TaCs₃S₂Se₂ in Fmm2, (001) plane strained biaxially by -2%
functional: GLLB-SC
computed smallest direct gap: 4.445 eV

Al₂Cu₂ZrY in P6̄m2
functional: DFT (r2SCAN)
average volume per atom: 18.4 A^3/atom

AuNi₄Sc in F4̄3m
functional: SOGGA
remark: without LO-TO splitting
highest phonon wavenumber at q = 0 (without LO–TO splitting): 377 1/cm

BiSb₃Se₄Te₂ in Cm
functional: HSE06+D3(BJ)
computed electronic band gap: 0.41 eV